Calculated properties

amorphous AlF3, ligand transfer F* + Hhfac → hfac* + HF, which hands hfac to a top Al atom (originally bonded to 5 F), 1.39 nm² cell by r²SCAN+rVV10 (remark: one site of one small amorphous model; the product has a lower form) -> length of the new O-Al bond in the product 1.74 Å
fluorinated α-Al2O3(0001), with 10.2 F per nm², ligand transfer F* + Hacac → acac* + HF, which hands acac to a top Al atom (originally bonded to 2 O and 2 F), 1.37 nm² cell by r²SCAN+rVV10 (remark: the starting site has a lower form) -> length of the new O-Al bond in the product 1.79 Å